Within transition-state theory on rev-vdW-DF2//r²SCAN+rVV10, the reaction O-[C4H12NSi]* + Ta(NMe2)5 → O-Ta(NMe2)4* + [C4H12NSi]NMe2 (Ta(NMe2)5 = pentakis(dimethylamido)tantalum) at a full inhibitor layer of bis(dimethylamino)dimethylsilane (bound by SiMe2(NMe2)2 + H* → SiC4H12N* + C2H7N; 0.7 per nm²) on amorphous SiO2 with a methylated surface, used as a model of SiOCH, having 2.8 Si-CH3 and 1.4 OH per square nanometer (1.45 nm² cell, gas at 10 Pa) (remark: not checked against measurements; a higher saddle may lie on the way; from a constrained structure, not a true saddle; one patch of a glass that a learned potential made; the slab may have a lower form; with estimated vibrations) is found to have a log10 of the surface reaction rate constant relative to the adsorbed state, k in s⁻¹, T = 250 °C of -15.3.
Within transition-state theory on rev-vdW-DF2//r²SCAN+rVV10, the reaction Hf(MeCp)2Me(OMe) → Hf(MeCp)2(OMe)* + Me* (Hf(MeCp)2Me(OMe) = methoxo(methyl)bis(methylcyclopentadienyl)hafnium) on a-Al2O3 (7.2 OH/nm²) (2.22 nm² cell, gas at 10 Pa) (remark: this method missed its lab check on sticking probabilities; includes a rearrangement of the surface; one patch of a glass that a learned potential made; the slab has a lower form; with estimated vibrations) is found to have a log10 of the surface reaction rate constant relative to the adsorbed state, k in s⁻¹, T = 250 °C of 2.8.
Within transition-state theory on optB88-vdW//r²SCAN+rVV10, the reaction [C2H3O2]* + Hf(MeCp)2Me(OMe) → Me* + [C2H3O2]Hf(MeCp)2(OMe) (Hf(MeCp)2Me(OMe) = methoxo(methyl)bis(methylcyclopentadienyl)hafnium) at a full inhibitor layer of acetic acid (bound by AcOH + NH2* → C2H3O2* + NH3; 4.3 per nm²), less one molecule per cell, on amorphous Si3N4 with 4.3 NH2 and 4.3 NH per nm² (1.16 nm² cell, gas at 10 Pa) (remark: not checked against measurements; an unconfirmed saddle; its edge-sharing tetrahedra may be unusually reactive; one patch of a glass that a learned potential made; the slab has a lower form; with estimated vibrations) is found to have a log10 of the surface reaction rate constant relative to the adsorbed state, k in s⁻¹, T = 250 °C of -12.3.
Within transition-state theory on optB88-vdW//r²SCAN+rVV10, the reaction O-[C3H9Si]* + HfCp2Me2 → O-Hf(C5H5)2Me* + [C3H9Si]Me (HfCp2Me2 = bis(cyclopentadienyl)dimethylhafnium) at a full inhibitor layer of (dimethylamino)trimethylsilane (bound by SiMe3(NMe2) + H* → SiC3H9* + C2H7N; 2.5 per nm²), less one molecule per cell, on a-HfO2 (6.7 OH/nm²) (1.19 nm² cell, gas at 10 Pa) (remark: not checked against measurements; a higher saddle may lie on the way; an unconfirmed saddle; one patch of a glass that a learned potential made; with estimated vibrations) is found to have a log10 of the surface reaction rate constant relative to the adsorbed state, k in s⁻¹, T = 250 °C of -21.6.
The reaction [C6H13S]* + Ru(EtCp)2 → EtCp* + [C6H13S]Ru(EtCp) (Ru(EtCp)2 = bis(ethylcyclopentadienyl)ruthenium) at a full inhibitor layer of hexanethiol (bound by HexSH → C6H13S* + ½ H2; 5.7 per nm²), less one molecule per cell, on bare Ru(0001) (1.57 nm² cell, gas at 10 Pa) was studied in transition-state theory on rev-vdW-DF2//r²SCAN+rVV10 (remark: not checked against measurements; an inhibitor lifts off the surface, over an unknown barrier; from a constrained structure, not a true saddle; includes a rearrangement of the surface; the top may be a constrained point on the way into the layer; with estimated vibrations), where its log10 of the surface reaction rate constant relative to the adsorbed state, k in s⁻¹, T = 250 °C equals -20.9.